DFT results

Within detailed balance with unit sticking on RPBE//rev-vdW-DF2, Rh(CH2CHCHCH2)Cp adsorbed on Rh(100) (remark: the same calculation in rev-vdW-DF2 missed its lab check on binding energies; an adsorbate's ring lies on the surface, and has nearly left its metal) is found to have a base-10 logarithm of the desorption rate constant in s⁻¹ at 200 °C of 3.8, a base-10 logarithm of the desorption rate constant in s⁻¹ at 300 °C of 6.3 and a base-10 logarithm of the desorption rate constant in s⁻¹ at 400 °C of 8.0.
Within detailed balance with unit sticking on rev-vdW-DF2, AlCl2I* on Al-terminated NiAl(100) (remark: this method missed its lab check on binding energies; some starts fell apart, so it may be short-lived) is found to have a base-10 logarithm of the desorption rate constant in s⁻¹ at 200 °C of -13.1, a base-10 logarithm of the desorption rate constant in s⁻¹ at 300 °C of -7.9 and a base-10 logarithm of the desorption rate constant in s⁻¹ at 400 °C of -4.3.